Simulation summary

Compound  System  Method  Remark  Energy relative to the preferred form with site symmetry mm2 [eV]  Mean nearest-neighbor distance of O [Å]  Displacement of O from the lattice site [Å]
heavily oxygen-doped SiGe (F-43m, 1.5×10²¹ dopant atoms/cm³ on 6.25% of the silicon sites)  ordered alloy, periodic array of neutral dopants, at the undoped r2SCAN lattice, second-lowest competing form, site symmetry -43m  r²SCAN  not checked against measurements  0.10  2.221  0.00